Simulation summary

Compound & Symmetry & System & Method & Result \\
\hline
In2 N5 Sc2 Y1 & Cm, no. 8 & -1% (001) biaxial strain & SevenNet-0 (machine-learned potential) & energy relative to the unstrained cell 2.309 meV/atom; mean in-plane stress, positive in tension -2.943 GPa \\
ordered Sn$_{0.75}$Si$_{0.25}$O$_{2}$ & P2, no. 3 & under uniaxial strain of +1% in the [100] direction & GGA-PBEsol & energy relative to the unstrained cell 0.571 meV/atom; uniaxial stress, positive in tension 1.876 GPa \\